| formula | space group | system | functional | remark | result | lab value |
|---|---|---|---|---|---|---|
| SnMgSSe | R3m | Al_Mg defect, 1/7 substitution | PET-OMAD-S+D3(BJ) (machine-learned potential) | - | substitution energy E_sub 1.1 eV | - |
| B33 NiZr | - | - | PW91 | - | DOS near E_F (about ±0.2 eV) 0.699 states/eV per atom; mean carrier speed at the Fermi energy 3.080 10⁵ m/s | - |
| Al2Ga3BAsSb5 | P1 | B_i^{×} defect, 24-atom simulation cell | DFT-PBE | - | calculated widest gap in the density of states around E_F 0.244 eV; calculated energy of the lowest unoccupied state relative to the highest occupied state 0.000 eV | - |
| Ge4SSeTe2 | Pm | - | rVV10 | - | lattice parameter a 4.591 Å; b lattice parameter 4.064 Å; unit-cell edge length c 11.61 Å | - |
| WSiGe (010) surface | Pmmn | 8.1 Å thick film | DFT-PBE | - | DOS near E_F (about ±0.2 eV) 0.706 states/eV per atom | - |
| SnCuAg2 (100) surface | Pmn21 | 4.6 Å thick film | DFT-PBEsol | - | E_vac − E_F 4.4 eV | - |
| Cd2Al5 | I4/mmm | Ga substituting for Cd, 1 in 10 | DFT-PBEsol | - | substitution energy E_sub -0.2 eV | - |
| ZnCdTe2 | P-4m2 | V_Cd^{×} defect, 32-atom simulation cell | revPBE | doubtful: the moment doesn't fit the electron count, so bands are partly filled on this k-mesh | total magnetic moment per cell 0.854 μB; largest single-site spin moment (m_max) 0.119 μB | - |
| AgCo | P4/nmm | - | DFT-PBE | - | magnetization M 0.8 μB per atom | - |
| SrAl4 | I4/mmm | neutral Al vacancy (5-fold site), 25-atom cell, Sr-rich | LAK | doubtful: it includes the strain energy of another functional's geometry | formation energy E_f 0.9 eV | - |
| Mn2SiGe | P21 | - | PET-OMat-S (machine-learned potential) | - | cell volume per atom 13 Å^3/atom | - |
| Bi2Sb4Te9 | C2/m | atomically thin sheet, 2-layer-thick film | PBE+D3(BJ) | - | cleavage energy 0.5 J m⁻² | - |
| CuAgSrSi (11-20) surface | R3m | 4.2 Å thick film | DFT-PBEsol | - | calculated band gap 0.0 eV | - |
| GaAl3O6 | R3 | neutral Ga-on-Al antisite (site 2 of 3), 40-atom cell, from the pure elements | MACE-MPA-0 (machine-learned potential) | - | formation energy E_f 3.0 eV | - |
| w-BN (11-20) surface | - | 5.1 Å thick film | SevenNet-l3i5 (machine-learned potential) | - | surface energy γ 1.9 J m⁻² | - |
| PbSnI6 | R3 | sheet, 2 layers | HSE06@PBE | - | electron affinity (EA) 5.2 eV | - |
| OsBeMn2Ti4 | P4/mmm | - | PET-OMat-S (machine-learned potential) | - | cell volume per atom 14 Å^3/atom | - |
| Ga3PAs2 | P3m1 | neutral As vacancy (site 1 of 2), 24-atom cell, from the pure elements | WC | doubtful: it includes the strain energy of another functional's geometry | formation energy E_f 3.1 eV | - |
| AlAs (110) surface | - | 22.3 Å thick film | HSE06@PBE | - | electron affinity (EA) 4.1 eV | AlAs (F-43m): electron affinity = 3.56 eV |
| PdPtFe2 (110) surface | Pmmm | 6.5 Å thick film | DFT-PBEsol | - | magnetization M 1.7 μB per atom | - |
| ScSbTe3 | P2/m | - | PBE+D3(BJ) | - | average layer spacing d_avg 10.07 Å | - |
| CoNi3Si4 | Pm | under +2% of biaxial strain in the (100) plane (on the ordered crystal's own axes) | DFT-PBEsol | - | lattice parameter a 5.046 Å; b lattice parameter 3.304 Å; unit-cell edge length c 5.738 Å | - |
| Al3CuIr (11-20) surface | P3m1 | 4.2 Å thick film | revPBE | doubtful: it includes the strain energy of another functional's geometry | surface energy γ 1.5 J m⁻² | - |
| B2 RuAl | Pm-3m | Au substituting for Ru, 1 in 16 | DFT-PBE | doubtful | DOS near E_F (about ±0.4 eV) 0.661 states/eV per atom | - |